First-principles data

formula & symmetry & experimental value & method & shear elastic modulus [GPa] & elastic modulus (E) [GPa] \\
\hline
Mg$_3$BeSe$_4$ & I$\bar{4}$2m, No. 121 & - & r2SCAN+rVV10 & 23 & 60 \\
Mn$_3$Ga$_9$Ge & P6$_3$/mmc, No. 194 & - & r2SCAN meta-GGA & 20 & 53 \\
Zr2TaRu5B2 & P4/mbm & - & r2SCAN meta-GGA & 143 & 362 \\
Y$_2$Co$_2$Ga & Immm, No. 71 & - & r2SCAN meta-GGA & 37 & 98 \\
Ca$_3$Ga$_2$N$_4$ & C2/c, No. 15 & - & r2SCAN meta-GGA & 71 & 178 \\
CuAu & Imma, No. 74 & CuAu (fcc, Fm-3m): Young's modulus 102.97 GPa (polycrystal) & r2SCAN meta-GGA & 38 & 105 \\
Ta16W11Os5 & Im-3m & - & r2SCAN meta-GGA & 128 & 333 \\
breyite (CaSiO$_3$) & - & - & r2SCAN+rVV10 & 46 & 117 \\
AuCu3-type ScPd$_3$ & - & - & r2SCAN meta-GGA & 58 & 155 \\
TiTa$_2$N & P4/nmm, No. 129 & - & r2SCAN meta-GGA & 77 & 207 \\
SnGe3 & P-4m2 & - & r2SCAN meta-GGA & 43 & 104 \\
Cu$_2$GaSe$_3$ & Cc, No. 9 & - & r2SCAN+rVV10 & 24 & 65 \\
NbSi & Pnma, No. 62 & - & r2SCAN+rVV10 & 104 & 267 \\
Gd2W4O15 & P-1 & - & r2SCAN meta-GGA & 34 & 88 \\
CaMg$_2$As$_2$ & P$\bar{3}$m1, No. 164 & - & r2SCAN+rVV10 & 42 & 100 \\
SnBr$_2$F$_2$ & C2/c, No. 15 & - & r2SCAN+rVV10 & 4 & 12 \\
NiRhSn4 & I422 & - & r2SCAN meta-GGA & 53 & 136 \\
Sr$_2$AuZn & Amm2, No. 38 & - & r2SCAN+rVV10 & 14 & 37 \\
Ca$_2$TiWO$_6$ & P2$_1$/c, No. 14 & - & r2SCAN+U & 87 & 226 \\
Y$_3$Rh$_7$As$_4$ & C2/m, No. 12 & - & r2SCAN meta-GGA & 73 & 191 \\
Pt2Cu5Ge & Pbam & - & r2SCAN meta-GGA & 53 & 144 \\
Ca$_3$Ag$_3$Zn$_8$ & Immm, No. 71 & - & r2SCAN+rVV10 & 30 & 78 \\
Si$_2$Se & Cmcm, No. 63 & - & GGA-PBEsol & 21 & 52 \\
Mg$_2$SeS & R$\bar{3}$m, No. 166 & - & r2SCAN+rVV10 & 53 & 128 \\